With DFT-PBEsol, we obtain for a neutral Ge vacancy (site 5 of 5) in Ge5Si9 (R3m) (42-atom cell) an average outward relaxation of the first-neighbor shell around the defect of -0.429 Å and a greatest distance moved by any host atom of 0.498 Å.
Calculations on a neutral missing Mo atom (v_{Mo}) (next to 8 Mo) in Mo7W (Im-3m) (supercell of 32 atoms) with DFT-PBEsol yield an average outward relaxation of the first-neighbor shell around the defect of -0.015 Å and a greatest distance moved by any host atom of 0.031 Å.
Calculations on a neutral Se vacancy in 2H-WSe2 (P63/mmc) (24-atom cell) with PBE+D3(BJ) yield an average outward relaxation of the first-neighbor shell around the defect of -0.077 Å and a greatest distance moved by any host atom of 0.096 Å.
With DFT-r2SCAN, we obtain for a neutral Al-on-Si antisite defect (Al_{Si}) (site 1 of 2) in kyanite (Al2SiO5) (P-1) (supercell of 32 atoms) an average outward relaxation of the first-neighbor shell around the defect of 0.107 Å and a greatest distance moved by any host atom of 0.132 Å.
With DFT-PBE, we obtain for a neutral missing Ru atom (v_{Ru}) in B2 RuAl (supercell of 32 atoms) an average outward relaxation of the first-neighbor shell around the defect of 0.006 Å and a greatest distance moved by any host atom of 0.012 Å.
Calculations on a neutral missing In atom (v_{In}) (next to 3 Pb) in Sr2In2GaPb (P3m1) (supercell of 24 atoms) with DFT-PBE yield an average outward relaxation of the first-neighbor shell around the defect of -0.436 Å and a greatest distance moved by any host atom of 0.443 Å.
With DFT-PBE, we obtain for a neutral missing Al atom (v_{Al}) in AlGaO3 (R3c) (supercell of 40 atoms) an average outward relaxation of the first-neighbor shell around the defect of 0.176 Å and a greatest distance moved by any host atom of 0.289 Å.
With DFT-PBEsol, we obtain for a neutral Co-on-Hf antisite defect (Co_{Hf}) in HfTiCo2Sb2 (R3m) (supercell of 24 atoms) an average outward relaxation of the first-neighbor shell around the defect of -0.029 Å and a greatest distance moved by any host atom of 0.048 Å.
Calculations on a neutral missing Rb atom (v_{Rb}) in RbKH2 (R-3m) (supercell of 28 atoms) with DFT-PBE yield an average outward relaxation of the first-neighbor shell around the defect of 0.242 Å and a greatest distance moved by any host atom of 0.242 Å.
With rev-vdW-DF2, we obtain for a neutral missing Te atom (v_{Te}) (next to 3 Ge and 3 Sb) in GeBiSbTe4 (R3m) (supercell of 28 atoms) an average outward relaxation of the first-neighbor shell around the defect of -0.110 Å and a greatest distance moved by any host atom of 0.473 Å.
With PBE+D3(BJ), we obtain for a neutral missing Sb atom (v_{Sb}) (site 1 of 3) in BiSb3Te6 (Cm) (supercell of 30 atoms) an average outward relaxation of the first-neighbor shell around the defect of -0.064 Å and a greatest distance moved by any host atom of 0.149 Å.
Calculations on a neutral missing P atom (v_{P}) in InGaPSb (P3m1) (supercell of 36 atoms) with DFT-PBE yield an average outward relaxation of the first-neighbor shell around the defect of -0.519 Å and a greatest distance moved by any host atom of 2.425 Å.